First-principles data

Compound & Space group & Method & Shear elastic modulus [GPa] & E-modulus [GPa] \\
\hline
MnCo$_4$Ge$_6$ & I$\bar{4}$2m, No. 121 & DFT-r2SCAN & 72 & 186 \\
RuIrO$_4$ & Cmmm, No. 65 & DFT-r2SCAN & 108 & 287 \\
K$_4$As$_2$Se$_5$ & Cm, No. 8 & DFT-r2SCAN & 5 & 12 \\
Ba$_3$Pb$_2$O$_7$ & I4/mmm, No. 139 & DFT-r2SCAN & 56 & 143 \\
C$_5$H$_3$O$_5$N$_3$ & Pna2$_1$, No. 33 & r2SCAN+rVV10 & 7 & 19 \\
Hf2Ti3Ge4 & Pnma & r2SCAN+rVV10 & 98 & 242 \\
NdIr$_2$ & Fd$\bar{3}$m, No. 227 & DFT-PBEsol & 87 & 229 \\
HfCrGe$_2$ & Pbam, No. 55 & DFT-r2SCAN & 90 & 212 \\
Fe$_9$Ga$_7$O$_{24}$ & P1, No. 1 & r2SCAN+U & 75 & 199 \\
La$_3$Mg$_3$Ni$_2$ & C2/m, No. 12 & DFT-r2SCAN & 21 & 54 \\
LiCaAs & Pnma, No. 62 & r2SCAN+rVV10 & 38 & 90 \\
YCo$_3$B$_2$ & P6/mmm, No. 191 & DFT-r2SCAN & 139 & 341 \\
Na3SmBr6 & R3 & r2SCAN+rVV10 & 8 & 21 \\
Y$_6$SbS$_4$ & C2/m, No. 12 & DFT-r2SCAN & 45 & 114 \\
Zn$_7$Sb$_2$O$_{12}$ & C2/c, No. 15 & DFT-r2SCAN & 60 & 159 \\
Mg$_2$Rh$_5$GeB$_2$ & P4/mbm, No. 127 & DFT-r2SCAN & 99 & 257 \\
BaPd2In3 & P6/mmm & DFT-r2SCAN & 26 & 70 \\
Ca$_3$PbTi$_4$O$_{12}$ & Pm, No. 6 & DFT-r2SCAN & 77 & 198 \\
ThNi$_2$Si$_2$ & I4/mmm, No. 139 & DFT-r2SCAN & 82 & 210 \\
BaBiO3 & Pm-3m & r2SCAN+rVV10 & 66 & 170 \\
GdIBr$_2$ & C2/m, No. 12 & r2SCAN+rVV10 & 6 & 15 \\
Sr2GdOsO6 & C2/m & DFT-r2SCAN & 56 & 149 \\
Co$_2$TiSn & P4/mmm, No. 123 & DFT-r2SCAN & 71 & 184 \\
LiScTe$_2$ & P$\bar{3}$m1, No. 164 & r2SCAN+rVV10 & 27 & 67 \\
La$_{15}$Cu$_{16}$AlO$_{48}$ & R3, No. 146 & r2SCAN+U & 80 & 208 \\
YTOS & I4/mmm, No. 139 & DFT-r2SCAN & 67 & 175 \\
MgTa$_2$N$_4$ & Cmcm, No. 63 & DFT-r2SCAN & 93 & 245 \\
PbLaO$_2$Cl & I4mm, No. 107 & r2SCAN+rVV10 & 26 & 65 \\
Ca2Zr3O8 & C2/m & DFT-r2SCAN & 52 & 136 \\
spinel Co3Se4 & Fd-3m & DFT-r2SCAN & 50 & 125 \\
K$_4$Au$_7$Ge$_2$ & R$\bar{3}$m, No. 166 & DFT-r2SCAN & 13 & 36 \\
Ni2Ge & P63/mmc & DFT-r2SCAN & 51 & 142 \\